Calculated properties

compound; system; functional; remark; result
the reaction CH3C(C)CH3* → CH3C(C)CH2* + H* on Al/Ru-terminated RuAl(110); -; rev-vdW-DF2; this method missed its lab check; transition-state energy relative to the adsorbed reactant 0.63 eV
Si2H6* → 2 SiH3* step on TiSi2(111) (C54 phase, Si-terminated) at a precoverage of 10.3 CH3 per nm²; supercell area of 1.36 nm²; optB88-vdW//rev-vdW-DF2; "the same calculation in rev-vdW-DF2 missed its lab check on clean surfaces' barriers; the surface itself rearranges; the layer rearranges into a lower form than its reference; an adsorbed state may be short-lived; the layer has a lower arrangement that the search missed; the barrier may be too high, as the path starts above the reactants' lowest state; the program warned about an electronic state; counts from the reactant's rearranged layer; the top may be too high, as its layer is in a higher form than the reactant's; may include a further rebuilding of the surface; the barrier may be too low, as DFT didn't follow the whole path"; transition-state energy relative to the adsorbed reactant 3.53 eV
HCN* → CN* + H* step on the (001) face of Al/Cu-terminated η2-CuAl, indexed with b < c < a; -; optB88-vdW//rev-vdW-DF2; the same calculation in rev-vdW-DF2 missed its lab check; "transition-state energy relative to the adsorbed reactant 0.68 eV; ETS relative to the gas-phase reactant -0.82 eV"
surface reaction SiF2N(CH3)2(a) → N(CH3)2(a) + SiF2(a) on NiSi(010) terminated by both Ni and Si atoms (cell with b < a < c); -; optB88-vdW//rev-vdW-DF2; the same calculation in rev-vdW-DF2 missed its lab check; transition-state energy relative to the adsorbed reactant 0.66 eV
the reaction CH3NC(CH3)N* → CH3NC(CH2)N* + H* on Al-terminated NiAl(100); -; rev-vdW-DF2; this method missed its lab check; transition-state energy relative to the adsorbed reactant 1.11 eV
Mo(PF3)6* → Mo(PF3)5* + PF3* on silicon-terminated tetragonal MoSi2(112) with 1.2 preadsorbed N(CH3)2/nm²; supercell area of 1.65 nm²; r²SCAN+rVV10//rev-vdW-DF2; the same calculation in rev-vdW-DF2 missed its lab check on clean surfaces' barriers; "transition-state energy relative to the adsorbed reactant 1.48 eV; ETS relative to the gas-phase reactant 0.74 eV; change in transition-state energy from the clean surface, with both energies relative to the gas -0.09 eV"
bond-breaking step that turns adsorbed SiCl2OCH(CH3)2 into adsorbed SiClOCH(CH3)2 plus chlorine adatom on Si/Ti-terminated Ti5Si3(0001); -; RPBE//rev-vdW-DF2; "the program warned about an electronic state; further bonds break past the saddle"; transition-state energy relative to the adsorbed reactant 0.75 eV
CH3CH2OH(a) → CH2CH2OH(a) + H(a) on the Ru(0001) surface with a preadsorbed chlorine density of 5.9 atoms/nm²; supercell area of 1.02 nm²; RPBE//rev-vdW-DF2; the barrier may be too high, as the path starts above the reactants' lowest state; "transition-state energy relative to the adsorbed reactant 1.29 eV; transition-state energy relative to the separately adsorbed products 0.54 eV; change in transition-state energy from the clean surface, with both energies relative to the gas 0.26 eV"
Ir(cyclo[C(CH2)CHCHCHCH])(chd)* → Ir(chd)* + cyclo[C(CH2)CHCHCHCH]* on Ir(100); chd: 1,3-cyclohexadiene; rev-vdW-DF2; "this method missed its lab check; an adsorbate's ring lies on the surface, and has nearly left its metal; the barrier may be far too high, as the path may not begin at the reactant's lowest pose"; transition-state energy relative to the adsorbed reactant 1.23 eV
splitting of surface-bound SiHCl3 into surface-bound SiHCl2 and Cl on the Co/Si-terminated (100) face of CoSi already carrying 3.4 CH2CHCH2 adsorbates per square nanometer; supercell area of 1.17 nm²; r²SCAN+rVV10//rev-vdW-DF2; "the same calculation in rev-vdW-DF2 missed its lab check on clean surfaces' barriers; the layer rearranges into a higher form than its reference, and a lower one may exist; the barrier may be too high, as the path starts above the reactants' lowest state; the barrier may be too low, as DFT didn't follow the whole path; the slab's lower magnetic state isn't used"; "transition-state energy relative to the adsorbed reactant 0.77 eV; transition-state energy relative to the separately adsorbed products 1.23 eV"
the reaction AlH(N(CH3)3)* → Al(N(CH3)3)* + H* on Al-terminated Ni2Al3(10-11); -; rev-vdW-DF2; this method missed its lab check; transition-state energy relative to the adsorbed reactant 0.29 eV
decomposition of adsorbed Hf(NH3)Br2 to adsorbed HfBr2 and adsorbed NH3 on Hf/N-terminated HfN(100); -; RPBE//rev-vdW-DF2; -; transition-state energy relative to the adsorbed reactant 0.80 eV
the reaction Mo(N(CH3)2)3(NH3)* → Mo(N(CH3)2)3(NH2)* + H* on Mo/N-terminated β-Mo2N(001); -; optB88-vdW//rev-vdW-DF2; "the same calculation in rev-vdW-DF2 missed its lab check; the barrier may be too low, as DFT didn't follow the whole path"; transition-state energy relative to the adsorbed reactant 1.08 eV
F-transfer step from adsorbed SiHF2 to the Rh(100) surface, SiHF2* → SiHF* + F*; -; rev-vdW-DF2; "this method missed its lab check; only an estimate, as no saddle converged; a reactant or product has no intact minimum; further bonds break past the saddle"; transition-state energy relative to the adsorbed reactant 0.08 eV
elementary step W(CH3)6* → W(CH2)(CH3)5* + H* on tetragonal WSi2(112) (Si termination) with N(CH3)2 pre-adsorbed at 3.2 per nm²; supercell area of 1.24 nm²; optB88-vdW//rev-vdW-DF2; the same calculation in rev-vdW-DF2 missed its lab check on clean surfaces' barriers; "transition-state energy relative to the adsorbed reactant 1.36 eV; ETS relative to the gas-phase reactant 0.54 eV"
MoOCl3(a) → MoOCl2(a) + Cl(a) on the Mo(110) surface with a preadsorbed boron density of 23.2 atoms/nm²; supercell area of 1.12 nm²; optB88-vdW//rev-vdW-DF2; the same calculation in rev-vdW-DF2 missed its lab check on clean surfaces' barriers; "transition-state energy relative to the adsorbed reactant 0.24 eV; ETS relative to the gas-phase reactant -2.95 eV; change in transition-state energy from the clean surface, with both energies relative to the gas 2.15 eV"
the reaction TiCpCl3* → Ti(cyclo[CCHCHCHCH])Cl3* + H* on Al-terminated γ-TiAl(110) precovered with 5.8 C2H5 per nm²; 1.37 nm² cell; rev-vdW-DF2; "this method missed its lab check on clean surfaces' barriers; the surface itself rearranges; may include a further rebuilding of the surface"; "transition-state energy relative to the adsorbed reactant 2.76 eV; ETS relative to the gas-phase reactant 2.19 eV"
CH2CCHNCH2* dissociating to CH2CCHNCH* + H* on Al/Cu-terminated θ-CuAl2(101); -; optB88-vdW//rev-vdW-DF2; the same calculation in rev-vdW-DF2 missed its lab check; "transition-state energy relative to the adsorbed reactant 1.15 eV; ETS relative to the gas-phase reactant -1.60 eV"
Al(CH3)2BrCl* → Al(CH3)2Br* + Cl* on the Al-terminated D0₂₃ ZrAl3(110) surface; -; RPBE//rev-vdW-DF2; -; transition-state energy relative to the adsorbed reactant 0.60 eV
SiH2Cl2* → SiH2Cl* + Cl* over Si-terminated Mo3Si(110) in the presence of 3.0 CO per nm²; supercell area of 1.35 nm²; rev-vdW-DF2; "this method missed its lab check on clean surfaces' barriers; an adsorbed state may be short-lived; it may split as it lands"; transition-state energy relative to the adsorbed reactant 0.32 eV
surface reaction SiF(a) → F(a) + Si(a) on Si-terminated HfSi(210), indexed with b < c < a; -; r²SCAN+rVV10//rev-vdW-DF2; the same calculation in rev-vdW-DF2 missed its lab check; transition-state energy relative to the adsorbed reactant 0.19 eV
SiHI2_ad → SiI2_ad + H_ad on the (010) facet of ScSi terminated by both Sc and Si (axis lengths c < a < b); -; r²SCAN+rVV10//rev-vdW-DF2; "the same calculation in rev-vdW-DF2 missed its lab check; only an estimate, as no saddle converged; a reactant or product has no intact minimum; further bonds break past the saddle"; transition-state energy relative to the adsorbed reactant 0.41 eV
bond-breaking step that turns adsorbed SiFI2 into adsorbed SiFI plus iodine adatom on Co/Si-terminated CoSi2(110); -; optB88-vdW//rev-vdW-DF2; the same calculation in rev-vdW-DF2 missed its lab check; transition-state energy relative to the adsorbed reactant 0.11 eV
the reaction SiH2(CH3)2* → SiH(CH3)2* + H* on W(110); -; optB88-vdW//rev-vdW-DF2; "the same calculation in rev-vdW-DF2 missed its lab check; it probably has a faster way to split"; "transition-state energy relative to the adsorbed reactant 0.06 eV; ETS relative to the gas-phase reactant -2.09 eV"
reaction Mo(CH3C(CH2)(CH3)N)((CH3)3CN)(N(CH3)2)2* → Mo((CH3)3CN)(N(CH3)2)2* + CH3C(CH2)(CH3)N* on Si-terminated Mo5Si3(110); -; optB88-vdW//rev-vdW-DF2; the same calculation in rev-vdW-DF2 missed its lab check; transition-state energy relative to the adsorbed reactant 0.99 eV
the reaction Ni(CH3N(CH2)CH2CH(CH3)O)* → Ni* + CH3N(CH2)CH2CH(CH3)O* on Ni(111); -; rev-vdW-DF2; "this method missed its lab check; DFT didn't follow the whole path"; transition-state energy relative to the adsorbed reactant 0.71 eV
Ta–Br bond cleavage in TaBr* on Al-terminated Al3Ta(110) precovered to 2.9 I per nm²; supercell area of 1.4 nm²; RPBE//rev-vdW-DF2; an adsorbed state may be short-lived; "transition-state energy relative to the adsorbed reactant 0.26 eV; transition-state energy relative to the separately adsorbed products 0.21 eV"